Computed values

Formula & Symmetry & Case & Functional & Remark & Result \\
\hline
HgGeSb2(110) slab & I-42d, #122 & d_slab = 4.5 Å & GAM & - & surface energy 0.2 J/m² \\
V3FeN (vanadium iron nitride) & Cmcm, #63 & - & r²SCAN & - & volume 11 Å³ per atom \\
U2Ni12P7 & P-6 & La substituting for U (18-fold site), 1 in 4 & r²SCAN & doubtful & substitution energy -0.4 eV \\
Y4N2STe2 & C2/m, #12 & - & WC & - & mean electron effective mass 0.55 electron masses \\
intermetallic Pt3Ni(11-20) slab & R-3m, #166 & d_slab = 5.4 Å & GGA-PBEsol & - & work function 5.3 eV \\
Ti2WMoC3 (titanium tungsten molybdenum carbide) & P1, #1 & Nb at the Mo position, 1 out of 4 & HSE & - & substitution energy -0.7 eV \\
intermetallic Mo6PtAl & P-4m2, #115 & neutral antisite Mo on the Al sublattice, 32-atom simulation cell, with respect to the elemental phases & GGA-PBEsol & - & formation energy 1.3 eV \\
Hf2TaC2N(11-20) slab & P3m1, #156 & d_slab = 6.4 Å & GGA-PBEsol & - & work function 3.7 eV \\
Ni2Ge (nickel germanide) & P63/mmc, #194 & Fe at the Ge position, 1 out of 12 & r2SCAN+rVV10 & doubtful: it includes the strain energy of another functional's geometry & substitution energy 1.0 eV \\
CuAgIn2Sb2S8 & Imm2, #44 & - & DFT-LDA & - & density of states within about 0.4 eV of the Fermi level 0.313 states/eV per atom \\
ordered Sn0.75Si0.75Ge0.5C & Cm, #8 & neutral antisite Ge on the Sn sublattice (next to 4 C), supercell size: 36 atoms & GGA-PBEsol & - & density of states within about 0.4 eV of the Fermi level 0.192 states/eV per atom \\
Zr5SnSb2 (zirconium tin antimonide) & C2/c, #15 & neutral interstitial H, 32-atom simulation cell, with respect to the elemental phases & HSE & doubtful: it includes the strain energy of another functional's geometry & formation energy -0.1 eV \\
NaCd2InS4 (sodium cadmium indium sulfide) & I-42m, #121 & (100) slab, d_slab = 6.0 Å & DFT-LDA & - & computed smallest direct gap 1.399 eV \\
CsTiSeS2 & P-1, #2 & - & HSE & - & computed smallest direct gap 1.857 eV \\
intermetallic Li4SrBi2(11-20) slab & R-3m, #166 & d_slab = 7.2 Å & HSE & - & computed band gap 0.9 eV \\
KCuTe (potassium copper telluride) & P63/mmc, #194 & (11-20) slab, d_slab = 11.0 Å & r²SCAN & - & surface energy 0.4 J/m² \\